* Ir(111), with a quarter layer of O in fcc hollows (2×2), Ti atom (bonded to 4 Br, and to O and Ir of the surface) of intact adsorbed TiBr4, coverage 0.98 per nm²: r²SCAN on r²SCAN+rVV10 geometries (remark: at best metastable, as a reacted form is lower; a bond of the surface opens) ground-state q_Bader(Ti) 1.92 e, Bader charge of Ti with the core hole (hole charge included) 1.58 e, Bader electron gain ΔN of the adsorbate in response to core ionization (overestimates the transferred charge) 1.13
* tetragonal STO, substitutional silver impurity at the titanium site, charge -3, atom: Ti with 6 O at 1.78 to 2.05 Å, 3.9 Å from the defect: DFT-r2SCAN Ti Bader charge q (ground state) 2.24 e, defect-induced change in the Bader charge on titanium -0.05 e
* interstitial Ti impurity in hydrogenated silicon nitride dielectric (amorphous SiN:H, [H] = 20 at.%), q = +1, ensemble mean over amorphous models, lowest-energy site in each: DFT-r2SCAN (remark: the glass is a bond-switching model) Bader charge of Ti 1.80 e, net spin moment 1 μ_B
* TiAl (space group P4/mmm), L10 structure: DFT-r2SCAN net Bader atomic charge of Ti, site with 4 Ti plus 8 Al nearest neighbors 0.73 e, net Bader atomic charge of Al, site with 4 Al plus 8 Ti nearest neighbors -0.73 e